When the O_N-Zr_Al associate in wurtzite AlN (P63mc) (ground-state configuration in each charge state) is calculated with hybrid DFT (HSE06) (remark: the spin is unsure; not checked against measurements), the lowest eigenvalue of the elastic dipole tensor in charge state 0 (positive for lattice expansion) is 6.3 eV, the middle principal value of the elastic dipole tensor P_ij at q = 0 (positive = expands the crystal) is 12.0 eV and the maximum eigenvalue of the elastic dipole tensor P_ij for q = 0 (positive = expansive) is 18.1 eV.
We ran DFT (r2SCAN) on the As_Si-Sc_Si associate in 4H-SiC (P63mc) (ground-state configuration in each charge state) (remark: not checked against measurements) and found that its lowest principal value of the force dipole tensor at defect charge q = +1, Fermi level at the top of the valence band (positive when it dilates the crystal) is 9.0 eV, its middle of the three eigenvalues of the elastic dipole P, charge state q = +1, Fermi level pinned at the VBM, P > 0 for expansion is 19.0 eV and its largest principal value of the elastic dipole tensor in charge state +1 with the Fermi level at the VBM (positive for lattice expansion) is 19.9 eV.